Calculated properties

As1 Cd1 Cs2 H1 (P2_1/m, #11), (100) face, 7.2 Å thin film; GGA-PBEsol; calculated band gap: 1.43 eV
Ag2In (Pnma), (010) surface, 4.2 Å film; GGA-PBEsol (remark: doubtful); density of states within about 0.2 eV of the Fermi level: 0.283 states/eV per atom
Pt4Se3S (P-1); HSE; energy of mixing from PtS and PtSe in the P42/m structure: 5.173 meV/atom
Ag2 Cu1 Ta1 Te4 (P-42m, #111); M06-2X; calculated band gap: 3.93 eV
Ag2 Co2 Cu1 Ru1 (C2/m, #12); HSE; calculated band gap: 0.00 eV
Al2 Cu2 Ni1 (Cm, #8), (010) face, 7.1 Å thin film; MACE-MPA-0 (machine-learned potential); surface energy: 1.62 J/m²
O5 Ru1 W1 (Amm2, #38), substitutional Se impurity at the O site (next to 2 Ru and 1 W), on 1 of 20 sublattice sites; r²SCAN (remark: doubtful: the cells may differ in a second way, such as a distortion that only some of them made, so their differences needn't come from the stated change); lattice constant a: 3.692 Å; lattice constant b: 4.168 Å; lattice constant c: 12.26 Å; mean distance from the doped site to its 3 nearest neighbours: 2.437 Å; change in volume per atom: 4.910 %
Fe4 Sc1 Ta1 (F-43m, #216), neutral Ta-on-Sc antisite defect, 24-atom supercell, elemental reference states; HSE (remark: doubtful: it includes the strain energy of another functional's geometry); formation energy: 0.25 eV
Na2MgSnSe4 (I-4), (100) surface, 6.9 Å film; HSE; electron affinity: 3.64 eV
ordered Cs1.5Na1.5As (R-3m, #166); GGA-PBEsol; formation energy: -0.32 eV per atom
Se8 Si1 Ta4 (F-43m, #216), substitutional As impurity at the Si site, on 1 of 4 sublattice sites; GGA-PBEsol; density of states within about 0.4 eV of the Fermi level: 0.533 states/eV per atom
Co1 Ga4 Sc5 (P4/mmm, #123); SevenNet-l3i5 (machine-learned potential) (remark: without LO-TO splitting); highest zone-center phonon frequency: 242 cm⁻¹
Pb2 Pt1 (I4/mcm, #140), (100) face, 7.0 Å thin film; r²SCAN; surface energy: 0.30 J/m²
KSmS2 (R-3m); HSE (remark: doubtful: the run may have ended in a false, metastable or unconverged electronic or spin state); density of states within about 0.2 eV of the Fermi level: 0.743 states/eV per atom; spin polarisation near the Fermi level: 100 %; largest spin moment on one atom: 5.246 μB
Al2 Cu3 Hf2 Ni1 (P3m1, #156), (11-20) face, 4.1 Å thin film; r2SCAN+rVV10; work function: 4.37 eV
ordered Ta0.6Nb0.4N (P-6m2, #187), neutral Ta-on-Nb antisite defect, 40-atom supercell, elemental reference states; HSE (remark: doubtful: it includes the strain energy of another functional's geometry); formation energy: -0.01 eV
Hf2 Pt1 Se4 Te2 (Cm, #8); r2SCAN+D3(BJ); formation energy: -0.98 eV per atom
BaSr3Pd (I4mm), neutral Sr vacancy (9-fold site), 25-atom cell, from the pure elements; GGA-PBEsol; formation energy: 1.28 eV
Ir3 Ni1 Sc4 (I4/mmm, #139), substitutional Ru impurity at the Ir site (site 1 of 2), on 1 of 12 sublattice sites; LDA; density of states within about 0.4 eV of the Fermi level: 0.442 states/eV per atom
Cr2 Ga4 Sc1 (I4/mmm, #139); MACE-MPA-0 (machine-learned potential) (remark: without LO-TO splitting); highest zone-center phonon frequency: 258 cm⁻¹
Cd1 Hg3 Se1 Te3 (Amm2, #38), neutral Se-site vacancy, simulation box of 32 atoms; r²SCAN; mean outward shift of the defect site's first shell of neighbours: -0.005 Å; largest shift of a host atom: 0.850 Å
Fe2 Ni3 Pt5 (P4/mmm, #123), substitutional Ir impurity at the Pt site (site 2 of 3), dopant: Ir, 20%; r²SCAN; lattice constant a: 2.705 Å; lattice constant c: 18.24 Å; mean distance from the doped site to its 12 nearest neighbours: 2.624 Å; change in volume per atom: -0.701 %
SrCaSnPbTe4 (P2/m); GGA-PBEsol; calculated band gap: 1.13 eV
Mg1 O6 Zn5 (C2/m, #12), neutral Mg-on-Zn antisite defect (site 1 of 3), simulation box of 36 atoms; HSEsol; calculated widest gap near the Fermi level: 3.173 eV; calculated gap between filled and empty levels: 3.173 eV
C2 Hf1 N3 Ti4 (I4mm, #107), substitutional Nb impurity at the Hf site, on 1 of 5 sublattice sites; r2SCAN+SOC; density of states within about 0.4 eV of the Fermi level: 0.327 states/eV per atom
Lu1 Mo1 O6 Ra2 (Fm-3m, #225), (110) face, 5.9 Å thin film; r2SCAN+D3(BJ); density of states within about 0.2 eV of the Fermi level: 0.535 states/eV per atom
Cu1 Ti4 Zn1 (P4/mmm, #123), (110) face, 10.3 Å thin film; optPBE-vdW (remark: doubtful: it includes the strain energy of another functional's geometry); surface energy: 1.99 J/m²
Ga11 Ti4 Zn1 (P4mm, #99); HSE; bulk modulus: 111 GPa
RhSb, (001) film, about 10 Å thick, with Bi for the outermost Sb; LDA; density of states within about 0.2 eV of the Fermi level: 0.417 states/eV per atom
Ba3 Fe1 O6 Sb2 (P-3m1, #164); HSE (remark: not the ground state); calculated band gap: 0.00 eV
B1 Ba1 Cu1 Se3 (C2/m, #12), (100) face, 10.3 Å thin film; rev-vdW-DF2 (remark: doubtful: the cells may differ in a second way, such as a distortion that only some of them made, so their differences needn't come from the stated change); calculated smallest direct gap: 0.829 eV
ordered In0.5Al0.5P (I-42d, #122), (110) face, 6.0 Å thin film; r²SCAN; electron affinity: 4.65 eV